HSE06+D3(BJ) predicts that TiVS₂Se₂ (space group P3̄m1) (remark: doubtful: it includes the strain energy of another functional's geometry) has a formation energy of -1.2 eV per atom.